Calculated properties

When CH3C(CH)NC(CH2)NC(CH2)CH3 adsorbed on Al/Cu-terminated η2-CuAl(001) (axes b < c < a) is calculated with rev-vdW-DF2, the shortest interfacial C–Cu bond, adsorbate C to surface Cu is 2.04 Å, the shortest interfacial C–Al bond, adsorbate C to surface Al is 2.10 Å, the shortest interfacial N–Al bond, adsorbate N to surface Al is 1.95 Å, the maximum C–C bond distance in the adsorbate is 1.51 Å and the longest carbon-nitrogen bond length in the adsorbate is 1.44 Å.